Calculated properties

Li2Sc2Te3Se (R3m) was studied in revPBE (remark: doubtful: the cell and its end members may not have kept one structure), where its formation energy referenced to the R3m phases of LiScTe₂ and LiScSe₂ equals 15.61 meV/atom.